Calculated properties

At the r2SCAN-D4//ωB97X-D3(BJ) level, the loss of SiH3 from Bi(SiH3)2 to give Bi(SiH3) in the gas phase (remark: not checked against measurements) shows a BDE(0 K) of 1.86 eV.
According to r2SCAN-D4//ωB97X-D3(BJ), the loss of C2H4 from AgCl(C2H4) to give AgCl in the gas phase (remark: not checked against measurements) has a BDE(0 K) of 1.34 eV.
According to PBE0-D3(BJ)//ωB97X-D3(BJ), the loss of PH3 from Rh(CO)(PH3) to give Rh(CO) in the gas phase (remark: not checked against measurements) has a BDE(0 K) of 1.46 eV.
According to ωB97M-V//ωB97X-D3(BJ), the gas-phase dissociation IrCp(CO)(NCMe) → IrCp(NCMe) + CO (NCMe: acetonitrile) (remark: not checked against measurements; far from the other functionals) has a BDE(0 K) of 2.64 eV.
According to r2SCAN-D4//ωB97X-D3(BJ), the gas-phase dissociation TaF2Cl2 → TaF2Cl + Cl (remark: not checked against measurements) has a BDE(0 K) of 4.42 eV.
At the B2GP-PLYP-D3(BJ)//ωB97X-D3(BJ) level, the dissociation of gaseous Bi(OH) into Bi and OH (remark: not checked against measurements) shows a BDE(0 K) of 2.75 eV.
At the B2GP-PLYP-D3(BJ)//ωB97X-D3(BJ) level, the gas-phase dissociation SnMe3Cl → SnMe3 + Cl (remark: not checked against measurements) shows a BDE(0 K) of 4.24 eV.
According to PBE0-D3(BJ)//ωB97X-D3(BJ), homolytic cleavage of the Be–I bond in gaseous BeI (remark: not checked against measurements) has a BDE(0 K) of 2.59 eV.
According to ωB97M-V//ωB97X-D3(BJ), the gas-phase dissociation ZnEt(OMe) → Zn(OMe) + C2H5 (remark: not checked against measurements) has a BDE(0 K) of 2.96 eV.
According to PBE0-D3(BJ)//ωB97X-D3(BJ), the gas-phase dissociation Ru(acac)2(CO)2 → Ru(acac)(CO)2 + acac (acac: acetylacetonato) (remark: not checked against measurements) has a BDE(0 K) of 3.05 eV.
At the PBE0-D3(BJ)//ωB97X-D3(BJ) level, the gas-phase dissociation NbF5(NH3) → NbF5 + NH3 (remark: not checked against measurements) shows a BDE(0 K) of 1.15 eV.
According to B2GP-PLYP-D3(BJ)//ωB97X-D3(BJ), the gas-phase dissociation BH(OtBu) → B(OtBu) + H (remark: not checked against measurements) has a BDE(0 K) of 2.33 eV.
According to B2GP-PLYP-D3(BJ)//ωB97X-D3(BJ), the dissociation of (CH2SiH3)2 into SiH3CH2CH2SiH2 and H in the gas phase (parent molecule: 1,4-disilabutane) (remark: not checked against measurements) has a BDE(0 K) of 3.84 eV.
According to ωB97M-V//ωB97X-D3(BJ), the gas-phase dissociation NEt → CH3CHN + H (parent molecule: ethylnitrene) (remark: not checked against measurements) has a BDE(0 K) of 1.27 eV.
At the r2SCAN-D4//ωB97X-D3(BJ) level, the loss of SH from Nb(SH)5 to give Nb(SH)4 in the gas phase (remark: not checked against measurements) shows a BDE(0 K) of 2.06 eV.
At the r2SCAN-D4//ωB97X-D3(BJ) level, the gas-phase dissociation Si(vinyl)F3 → SiF3 + C2H3 (remark: not checked against measurements) shows a BDE(0 K) of 4.29 eV.
According to PBE0-D3(BJ)//ωB97X-D3(BJ), the gas-phase dissociation B(NMe2)2 → B(NMe2) + NMe2 (remark: not checked against measurements) has a BDE(0 K) of 3.46 eV.
At the CCSD(T)//ωB97X-D3(BJ) level, the gas-phase dissociation SnH(OH)2 → Sn(OH)2 + H (remark: not checked against measurements) shows a BDE(0 K) of 0.87 eV.
At the PBE0-D3(BJ)//ωB97X-D3(BJ) level, the gas-phase dissociation AlH2(NEtMe) → AlH2 + NEtMe (remark: not checked against measurements) shows a BDE(0 K) of 3.80 eV.
According to ωB97M-V//ωB97X-D3(BJ), the gas-phase dissociation Pd(allyl)2 → Pd(allyl) + allyl (remark: not checked against measurements) has a BDE(0 K) of 2.87 eV.
According to CCSD(T)//ωB97X-D3(BJ), the gas-phase dissociation SiMe(OH)2 → SiMe(OH) + OH (remark: not checked against measurements) has a BDE(0 K) of 3.90 eV.
At the B2GP-PLYP-D3(BJ)//ωB97X-D3(BJ) level, the gas-phase dissociation allyl → CH2CHCH + H (parent molecule: allyl radical) (remark: not checked against measurements) shows a BDE(0 K) of 4.60 eV.
According to ωB97M-V//ωB97X-D3(BJ), the gas-phase dissociation CHF2CF2 → C2HF3 + F (parent molecule: 1,1,2,2-tetrafluoroethyl radical) (remark: not checked against measurements) has a BDE(0 K) of 2.53 eV.
According to B2GP-PLYP-D3(BJ)//ωB97X-D3(BJ), the gas-phase dissociation TiCpMe3 → TiCpMe2 + CH3 (remark: not checked against measurements) has a BDE(0 K) of 2.47 eV.